First-principles data

* ZnInGaO4 [R3m], Y on In's site, ordered model, neutral, averaged over directions: r²SCAN + T-matrix and Boltzmann transport (remark: this method missed its lab check; the real, disordered material conducts heat much less well) n_defect for a 10% reduction in κ_L at room temperature 5.1e+20 per cm³
* β-Ga2O3 [C2/m], Fe on Ga's site, octahedral Ga site, charge +2, 3 unpaired electrons, no free-carrier scattering, averaged over directions: r²SCAN + T-matrix and Boltzmann transport (remark: this method missed its lab check on dopants that give free carriers; the defect's scattering is probably a little low; leaves out scattering by the defect's spin or reorientation; the change in the bonds probably reaches beyond the atoms calculated) n_defect for a 10% reduction in κ_L at room temperature 7.6e+19 per cm³
* cubic gallium antimonide, substitutional germanium impurity at the antimony site, charge state -1, free-carrier scattering neglected: PBEsol (partly with r²SCAN force constants) + T-matrix and Boltzmann transport (remark: the same calculation in r2SCAN missed its lab check on dopants that give free carriers; the defect's scattering is probably a little low; the host's gap nearly or wholly closes in this functional) n_defect for a 10% reduction in κ_L at room temperature 6.3e+19 per cm³, n_defect for a 50% reduction in κ_L at room temperature 9.5e+20 per cm³
* α-Al2O3 [R-3c], W on Al's site, neutral, 3 unpaired electrons, averaged over directions: r²SCAN + T-matrix and Boltzmann transport (remark: this method missed its lab check; leaves out scattering by the defect's spin or reorientation; may not be converged in the phonon mesh) n_defect for a 10% reduction in κ_L at room temperature 1.3e+19 per cm³, n_defect for a 50% reduction in κ_L at room temperature 2.4e+20 per cm³
* 4H-silicon carbide, substitutional platinum impurity at the carbon site, 4H polytype, quasicubic carbon site, +2 charge state, without phonon-electron scattering, orientational average: HSE06 (partly with r²SCAN force constants) + T-matrix and Boltzmann transport (remark: the same calculation in r2SCAN missed its lab check on dopants that give free carriers; the defect's scattering is probably a little low; from a small supercell, whose images affect the defect strongly) n_defect for a 10% reduction in κ_L at room temperature 1.3e+18 per cm³, n_defect for a 50% reduction in κ_L at room temperature 2.4e+19 per cm³
* beta-silicon nitride, substitutional arsenic impurity at the silicon site, orientationally averaged, -1 charge state, As displaced on relaxation into an interstitial–vacancy-like pair, without phonon–carrier scattering: HSE06 (partly with r²SCAN force constants) + T-matrix and Boltzmann transport (remark: the same calculation in r2SCAN missed its lab check on dopants that give free carriers; the defect's scattering is probably a little low; may not be converged in the phonon mesh; this method makes the pure crystal's conductivity far too high; a defect's relative effect may be much too large) n_defect for a 10% reduction in κ_L at room temperature 3.8e+18 per cm³, n_defect for a 50% reduction in κ_L at room temperature 5.6e+19 per cm³
* cubic BAs [F-43m], interstitial N, charge +1, no free-carrier scattering: HSE06 (partly with r²SCAN force constants) + T-matrix and Boltzmann transport (remark: the same calculation in r2SCAN missed its lab check on dopants that give free carriers; from a small supercell, whose images affect the defect strongly; rough, as an atom is too loosely held to be harmonic) n_defect for a 10% reduction in κ_L at room temperature 4.7e+17 per cm³, n_defect for a 50% reduction in κ_L at room temperature 4.8e+18 per cm³
* zinc blende gallium(III) arsenide [F-43m, #216], hydrogen interstitial, charge state +1, free-carrier scattering neglected: r²SCAN + T-matrix and Boltzmann transport (remark: this method missed its lab check on dopants that give free carriers; the defect's scattering is probably a little low; rough, as an atom is too loosely held to be harmonic) n_defect for a 10% reduction in κ_L at room temperature 1.2e+19 per cm³, n_defect for a 50% reduction in κ_L at room temperature 2.3e+20 per cm³
* C [Fd-3m], Ni on C's site, charge +1, 1 unpaired electron, no free-carrier scattering: r²SCAN + T-matrix and Boltzmann transport (remark: this method missed its lab check on dopants that give free carriers; leaves out scattering by the defect's spin or reorientation; rough, as its spin state depends on the k-points; rough, as a distortion around the defect is nearly unstable) n_defect for a 10% reduction in κ_L at room temperature 4.5e+17 per cm³, n_defect for a 50% reduction in κ_L at room temperature 9.9e+18 per cm³
* cubic boron nitride [F-43m, #216], substitutional chromium impurity at the boron site, q = +1, 2 unpaired spins, without phonon-carrier scattering: r²SCAN + T-matrix and Boltzmann transport (remark: this method missed its lab check on dopants that give free carriers; the defect's scattering is probably a little low; leaves out scattering by the defect's spin or reorientation) n_defect for a 10% reduction in κ_L at room temperature 3.6e+18 per cm³, n_defect for a 50% reduction in κ_L at room temperature 7.1e+19 per cm³
* rutile stannic oxide, substitutional aluminum impurity at the tin site, defects of charge -1, no scattering by free electrons or holes, mean over crystal directions: r²SCAN + T-matrix and Boltzmann transport (remark: this method missed its lab check on dopants that give free carriers; the defect's scattering is probably a little low) n_defect for a 10% reduction in κ_L at room temperature 4.7e+19 per cm³, n_defect for a 50% reduction in κ_L at room temperature 6.8e+20 per cm³
* ZB indium(III) phosphide, substitutional copper impurity at the indium site, charge state -2, free-carrier scattering neglected: HSE06 (partly with r²SCAN force constants) + T-matrix and Boltzmann transport (remark: the same calculation in r2SCAN missed its lab check on dopants that give free carriers; the defect's scattering is probably a little low; the change in the bonds probably reaches beyond the atoms calculated) n_defect for a 10% reduction in κ_L at room temperature 1.4e+19 per cm³, n_defect for a 50% reduction in κ_L at room temperature 2.1e+20 per cm³
* diamond cubic Si [Fd-3m], Nb on Si's site, charge -1, 2 unpaired electrons, no free-carrier scattering: r²SCAN + T-matrix and Boltzmann transport (remark: this method missed its lab check on dopants that give free carriers; leaves out scattering by the defect's spin or reorientation) n_defect for a 10% reduction in κ_L at room temperature 2.9e+18 per cm³, n_defect for a 50% reduction in κ_L at room temperature 6.2e+19 per cm³
* wurtzite gallium(III) nitride, substitutional potassium impurity at the gallium site, defects of charge -2, no scattering by free electrons or holes, mean over crystal directions: r²SCAN + T-matrix and Boltzmann transport (remark: this method missed its lab check on dopants that give free carriers; the defect's scattering is probably a little low) n_defect for a 10% reduction in κ_L at room temperature 3.9e+18 per cm³, n_defect for a 50% reduction in κ_L at room temperature 5.5e+19 per cm³
* zincite (zinc(II) oxide), substitutional bismuth impurity at the zinc site, defects of charge +1, no scattering by free electrons or holes, mean over crystal directions: HSE06 (partly with r²SCAN force constants) + T-matrix and Boltzmann transport (remark: the same calculation in r2SCAN missed its lab check on dopants that give free carriers; the defect's scattering is probably a little low) n_defect for a 10% reduction in κ_L at room temperature 3e+18 per cm³, n_defect for a 50% reduction in κ_L at room temperature 7.6e+19 per cm³
* cubic aluminum arsenide, substitutional oxygen impurity at the arsenic site, off-centre O configuration with q = +1, phonon–electron scattering omitted: HSE06 (partly with r²SCAN force constants) + T-matrix and Boltzmann transport (remark: the same calculation in r2SCAN missed its lab check on dopants that give free carriers; the defect's scattering is probably a little low) n_defect for a 10% reduction in κ_L at room temperature 2.8e+18 per cm³, n_defect for a 50% reduction in κ_L at room temperature 3.5e+19 per cm³